First-principles data

When a Ga atom (bonded to 4 O; 2.46 Å from the defect) at interstitial H (charge -1; as a hydroxyl; nearest metals Ga at 2.5 Å, Ga at 2.7 Å, In at 2.8 Å, Ga at 3.2 Å and Zn at 3.2 Å) in a-InGaZnO4 is calculated with HSE06 on r2SCAN geometries (remark: such values missed their lab check; a learned potential made the glass; it may ionize in a larger cell; metals trap two of the electrons, and in HSE06 such forms are almost never as stable as charge +1; includes a lasting rearrangement of the glass), the ⁷¹Ga quadrupolar coupling constant C_Q is 14.7 MHz.

We ran HSE06 on r2SCAN geometries on a Ga atom (bonded to 4 O at 1.81 to 1.88 Å) (the lower in coupling of 2 such) in amorphous 2:2:1 indium-gallium-zinc oxide (defect-free, quenched sample 6) (remark: such values missed their lab check; a learned potential made the glass) and found that its ⁷¹Ga quadrupolar coupling constant C_Q is -17.6 MHz.

We ran HSE06 on r2SCAN geometries on a Ga atom (bonded to 4 O; 3.84 Å from the defect) at an O vacancy holding one H (charge -1; as H on metal; the missing O was bonded to 3 Ga; nearest metals Ga at 1.1 Å, Ga at 1.6 Å, Ga at 2.5 Å, Ga at 3.1 Å and Ga at 3.4 Å) in a-Ga2O3 (remark: such values missed their lab check; a learned potential made the glass; metals trap two of the electrons, and in HSE06 such forms are almost never as stable as charge +1) and found that its ⁷¹Ga quadrupolar coupling constant C_Q is -12.2 MHz.

We ran HSE06 on r2SCAN geometries on a Ga atom (bonded to 4 O at 1.82 to 1.92 Å) in amorphous In-Ga-O with In:Ga = 1:1 (defect-free, quenched sample 2) (remark: such values missed their lab check; a learned potential made the glass) and found that its ⁷¹Ga quadrupolar coupling constant C_Q is 18.7 MHz.